First-principles data

Sr2MgIrGa2 [Ibam, #72], 193Ir Mössbauer effect
functional: DFT-r2SCAN
Ir quadrupole splitting: 0.54 mm/s
Vzz(Ir): 3.34 ×10²¹ V/m²
EFG asymmetry parameter η at the Ir site: 0.49

Li2PaIrO6 [R-3, #148]
functional: r2SCAN shifted to the HSE06 gap
absorption coefficient at 589 nm from direct transitions: 8.5 per μm